{"compound": "CsCl-type CoZr", "method": "PBEsol+DMFT", "remark": "not the ground state", "highest long-lived on-site d-electron moment in the paramagnetic (PM) phase [Bohr magnetons]": 0.582, "largest instantaneous d-electron local moment [Bohr magnetons]": 1.528}
{"compound": "AlLaZn(1 0 0)", "space_group": "Imm2, #44", "system": "4.6 Å thick film", "method": "HSEsol+SOC", "density of electronic states g(E) within roughly 0.2 eV on either side of the Fermi level [states/eV per atom]": 0.895}
{"compound": "HfLiScSe4", "space_group": "Imma, #74", "method": "r2SCAN meta-GGA", "calculated band gap E_g [eV]": 1.17}
{"compound": "As3Rh4SbZr4", "space_group": "P-43m, #215", "method": "GAM", "conduction-band effective mass [m0]": 0.39}
{"compound": "RbGdO2", "space_group": "R-3m", "system": "(11-20) surface, 7.0 Å film", "method": "r2SCAN meta-GGA", "IP [eV]": 3.29}
{"compound": "Fe2Pt5Ge", "space_group": "Pbam", "system": "Bi substituting for Ge, 1 in 4", "method": "HSE06 hybrid DFT", "density of electronic states g(E) within roughly 0.4 eV on either side of the Fermi level [states/eV per atom]": 0.209, "net spin magnetisation per cell [Bohr magnetons]": 0.002, "largest atomic spin magnetic moment [Bohr magnetons]": 3.583}
{"compound": "GeI6Mn2", "space_group": "P-31m, #162", "system": "two-dimensional (2D) nanosheet, 1 monolayer", "method": "HSEsol", "remark": "not the ground state", "conduction band minimum below the vacuum level [eV]": 2.91}
{"compound": "AsGaRa(11-20)", "space_group": "P3m1, #156", "system": "10.9 Å thick film", "method": "SG4", "remark": "doubtful: it includes the strain energy of another functional's geometry", "surface formation energy [J m-2]": 0.47}
{"compound": "Cl7FGe2Sn", "space_group": "Cm, #8", "method": "rev-vdW-DF2", "energy of mixing ΔE_mix (reference states: Ge2SnF8 and Ge2SnCl8, both in space group C2/m) [meV per atom]": 11.51}
{"compound": "Ga2Ta3Zr", "space_group": "Fmm2, #42", "method": "r2SCAN meta-GGA", "unit-cell parameter a [Å]": 5.165, "lattice constant b [Å]": 9.070, "unit-cell edge length c [Å]": 8.954}
{"compound": "CrPt9Sc2", "space_group": "P4/mmm, #123", "system": "neutral B at an interstitial site, 24 atoms per supercell", "method": "r2SCAN meta-GGA", "maximum host-atom displacement Δr_max [Å]": 0.117}
{"compound": "C8La(10-10)", "space_group": "P6/mmm, #191", "system": "8.6 Å thick film", "method": "DFT-LDA", "density of electronic states g(E) within roughly 0.2 eV on either side of the Fermi level [states/eV per atom]": 0.284}